film of Mo(110) on Ta$_{2}$O$_{5}$(110)
functional: r2SCAN+rVV10
interfacial distance: 1.44 angstrom

film of Au(111) on Nb$_{2}$O$_{5}$(110)
functional: r2SCAN+rVV10
interfacial distance: 2.34 angstrom

film of Ru(0001) on Al-terminated LiAlO$_{2}$(101)
functional: r2SCAN+rVV10
interfacial distance: 1.73 angstrom

Ag(111) on BaO-ended BaZrO3(001) (cubic perovskite structure)
functional: r2SCAN+rVV10
interfacial distance: 2.86 angstrom

film of Pt(001) on YOF(0001)
functional: r2SCAN+rVV10
interfacial distance: 2.49 angstrom

Ni(001) on CaF2(111) (fluorite structure)
functional: r2SCAN+rVV10
interfacial distance: 2.15 angstrom

film of Au(111) on MgAl$_{2}$O$_{4}$(001)
functional: r2SCAN+rVV10
interfacial distance: 2.64 angstrom

film of Cu(111) on LiYF$_{4}$(101)
functional: r2SCAN+rVV10
interfacial distance: 2.15 angstrom